Compound	Space group	Case	Theory	V/N [Å3/atom]
Ba3ZrTi2O9	Pmm2	+2.4% biaxial strain in the (001) plane	PBE	14.4
ZnC2S4	P21/c	-	r2SCAN+D3(BJ)	18.4